crystal & symmetry & case & functional & remark & result \\
\hline
CuHg2InS4 & Cm & -3.6% biaxial strain in the (100) plane, other dimensions held & PET-OMat-S+D3(BJ) (machine-learned potential) & - & strain-induced change in total energy 25.93 meV atom⁻¹; avg. in-plane stress (+ = tension) -5.232 GPa \\
InCuMgTe$_3$ & Cm, No. 8 & - & HSE06 & - & unit cell dimension a 14.84 Å; lattice constant b 4.479 Å; unit cell dimension c 6.321 Å; density 5.113 g/cc; ⟨d$_{NN}$⟩ 2.673 Å; interaxial angle β in the conventional cell 115.2 deg \\
Bi2Ge2O7 & Fd-3m & +2.4% uniaxial strain along [001], other dimensions held & PBEsol & doubtful & hole eff. mass (directional harmonic avg.) 2.614 mₑ \\
SnSeS & P4/mbm, No. 127 & - & LAK & - & electronic DOS in a window of about ±0.4 eV centered on the Fermi energy 0.053 states/eV per atom \\
C4H5N3O2 & P1 & -1% uniaxial strain along [010] & HSE06+BSE & - & lowest direct exciton binding energy 2.661 eV; E$_X$ (lowest bright state) 2.267 eV \\
SeOH$_2$ & Pca2$_1$, No. 29 & at 3 GPa & HSE06+D3 & - & m$_e$* 0.39 mₑ \\
HgPbBaO$_2$Br$_2$ & Cm, No. 8 & - & HSE06 & - & Debye temperature (elastic) 159.3 K \\
K$_6$OSe$_2$ & P-3m1, No. 164 & [1-100], [0001] shear strain component = +3% & HSE06 & - & strong-absorption edge at α = 10 × 10⁴ cm⁻¹ 3.858 eV; reflectance (589 nm) 10.16 %; index of refraction at 589 nm 1.936; k at 589 nm 0.000; index of refraction at 193 nm 1.988; k at 193 nm 1.515 \\
SnGe3STeSe2 & No. 6 & Pm order with 62% unlike pairs & PBEsol & - & unit cell dimension a 4.095 Å; lattice constant b 7.990 Å; unit cell dimension c 5.742 Å; density 5.783 g/cc; ⟨d$_{NN}$⟩ 2.660 Å \\
Pt$_4$Ti$_2$HfSb$_4$ & Ama2, No. 40 & - & OFR2 & doubtful: it includes the strain energy of another functional's geometry & enthalpy of formation -0.8 eV/atom \\
Ir$_9$Co$_2$Rh & P4/mmm, No. 123 & in the unit cell of RhCo$_2$Ni$_9$ & v2-sregTM & - & electronic DOS in a window of about ±0.4 eV centered on the Fermi energy 0.859 states/eV per atom \\
Mg$_3$BeS$_2$Se$_2$ & R3m, No. 160 & ε$_{biax}$ = -2.25% in the (10-10) plane, all other strains zero & rSCAN & - & hole eff. mass (directional harmonic avg.) 0.631 mₑ \\